Computed values

Crystal	Case	Theory	Mean adsorption energy per adsorbate (negative if bound) (0.8 per nm²) [eV]	Mean adsorption energy per adsorbate (negative if bound) (3.3 per nm²) [eV]	Mean adsorption energy per adsorbate (negative if bound) (5.8 per nm²) [eV]	Mean adsorption energy per adsorbate (negative if bound) (7.5 per nm²) [eV]	Mean adsorption energy per adsorbate (negative if bound) (9.2 per nm²) [eV]
NH₃ adsorbed on Mo(111)	supercell area of 1.2 nm²	optB88-vdW//rev-vdW-DF2	-1.09	-0.98	-0.86	-0.75	-0.63